When YInBN$_3$ (I4mm, no. 107) is calculated with GGA-PBE (remark: doubtful: the gap is so narrow that the bands may be inverted), the hole effective mass (harmonic mean over directions) is 0.331 m0.

When Al$_4$P$_3$As (Amm2, no. 38) is calculated with r²SCAN, the hole effective mass (harmonic mean over directions) is 0.330 m0.

When Mg$_2$CdZnO$_4$ (P3m1, no. 156) is calculated with GGA-PBE, the hole effective mass (harmonic mean over directions) is 1.114 m0.

We ran GFN1-xTB (tight binding) on GeSi$_7$C$_8$ (P3m1, no. 156) (-1.5% uniaxial strain along [0001]) and found that its hole effective mass (harmonic mean over directions) is 0.888 m0, its energy difference ΔE with respect to the unstrained lattice is 3.436 meV atom⁻¹ and its uniaxial stress (+ tensile, − compressive) is -6.457 GPa.

We ran GGA-PBE on a sheet of Hf3S4Se2 and found that its hole effective mass (harmonic mean over directions) is 0.222 m0.

When W$_3$MoS$_8$ (P$\bar{6}$m2, no. 187) is calculated with PBE+D3(BJ), the hole effective mass (harmonic mean over directions) is 0.668 m0.

We ran PBE+SOC on In$_2$GaP$_3$ (Imm2, no. 44) and found that its hole effective mass (harmonic mean over directions) is 0.175 m0.

When Ba2ZrSnO6 (P4/mmm) is calculated with GGA-PBE, the hole effective mass (harmonic mean over directions) is 1.183 m0.

We ran GGA-PBE on GaIn$_2$BN$_4$ (P3m1, no. 156) and found that its hole effective mass (harmonic mean over directions) is 0.286 m0.

We ran GFN1-xTB (tight binding) on willemite-II silicon nitride (+2.4% biaxial strain in the (111) plane, other dimensions held) (remark: doubtful) and found that its hole effective mass (harmonic mean over directions) is 2.447 m0.

We ran r²SCAN on BaAl$_2$SnO$_6$ (I$\bar{4}$2m, no. 121) and found that its hole effective mass (harmonic mean over directions) is 1.149 m0.

When LaScSi2O7 (C2) is calculated with GGA-PBEsol (remark: doubtful), the hole effective mass (harmonic mean over directions) is 2.027 m0.

We ran GGA-PBEsol on CdHgZr$_2$S$_6$ (R32, no. 155) (+0.8% biaxial strain in the (0001) plane) (remark: doubtful) and found that its hole effective mass (harmonic mean over directions) is 0.393 m0.

When La$_3$ScO$_6$ (Cm, no. 8) is calculated with GGA-PBE, the hole effective mass (harmonic mean over directions) is 2.058 m0.

When bütschliite K$_2$CaC$_2$O$_6$ is calculated with GGA-PBE (remark: doubtful), the hole effective mass (harmonic mean over directions) is 2.375 m0.

As measured, ZnSe (phase not stated) has a hole mass of 0.6 m_e (300 K, zincblende and wurtzite not distinguished). When zinc selenide (P3m1, no. 156) is calculated with GGA-PBE, the hole effective mass (harmonic mean over directions) is 0.230 m0.

When SnCO4 (Cc) is calculated with PW91 (remark: doubtful), the hole effective mass (harmonic mean over directions) is 5.102 m0.

We ran LAK on GaVO4 (Cmmm) and found that its hole effective mass (harmonic mean over directions) is 1.754 m0.

When CrO3 (Ama2) (+1% uniaxial strain along [100]) is calculated with PBE+D3(BJ) (remark: doubtful), the hole effective mass (harmonic mean over directions) is 2.501 m0.

We ran BLYP on Rh2O3(II)-type indium oxide (+6.75% shear strain between [010] and [100]) (remark: doubtful) and found that its hole effective mass (harmonic mean over directions) is 2.833 m0.

When sodium germanate (Cmc2$_1$, no. 36) (+1.5% biaxial strain in the (001) plane) is calculated with GGA-PBEsol, the hole effective mass (harmonic mean over directions) is 3.280 m0, the energy difference ΔE with respect to the unstrained lattice is 2.194 meV atom⁻¹ and the mean biaxial stress (tension positive) is 1.697 GPa.

We ran GGA-PBEsol on GeSc$_2$S$_4$ (I$\bar{4}$m2, no. 119) (remark: doubtful: the gap is so narrow that the bands may be inverted) and found that its hole effective mass (harmonic mean over directions) is 0.192 m0.

We ran revPBE on YGaAlN$_3$ (P1, no. 1) and found that its hole effective mass (harmonic mean over directions) is 1.249 m0.

When GeSi$_2$O$_6$ (C2, no. 5) (-1% uniaxial strain along [001]) is calculated with GGA-PBE (remark: doubtful), the hole effective mass (harmonic mean over directions) is 3.109 m0.

When hafnium germanate (P$\bar{4}$m2, no. 115) (at 3 GPa) is calculated with GGA-PBE (remark: doubtful), the hole effective mass (harmonic mean over directions) is 1.630 m0.

We ran GGA-PBEsol on BaSrZr2O6 (P4/mmm) (-2.4% biaxial strain in the (110) plane, other dimensions held) and found that its hole effective mass (harmonic mean over directions) is 1.206 m0.

We ran r²SCAN on Cs$_2$AuCuO$_2$ (C2/m, no. 12) and found that its hole effective mass (harmonic mean over directions) is 0.585 m0, its isotropic shear modulus μ (Hill approximation) is 6.36 GPa, its Hill-averaged Young's modulus is 17.27 GPa, its polycrystalline Poisson's ratio ν (Hill average) is 0.358 and its polycrystalline longitudinal sound velocity is 2.289 km/s.

When BaPbHf$_2$O$_6$ (I4mm, no. 107) is calculated with mBJ, the hole effective mass (harmonic mean over directions) is 1.201 m0.

When Mg2TiGeO6 (R3) is calculated with GLLB-SC, the hole effective mass (harmonic mean over directions) is 2.026 m0.

When titanium orthosilicate (P2, no. 3) (+3.6% biaxial strain in the (001) plane, other dimensions held) is calculated with GGA-PBE (remark: doubtful), the hole effective mass (harmonic mean over directions) is 2.529 m0.

When Ag$_2$Al$_2$SeS$_3$ (C2, no. 5) (+3% biaxial strain in the (001) plane) is calculated with GGA-PBEsol, the hole effective mass (harmonic mean over directions) is 0.542 m0, the energy difference ΔE with respect to the unstrained lattice is 9.576 meV atom⁻¹ and the mean biaxial stress (tension positive) is 2.423 GPa.

When Cd$_2$SSe (P3m1, no. 156) is calculated with GGA-PBEsol, the hole effective mass (harmonic mean over directions) is 0.223 m0.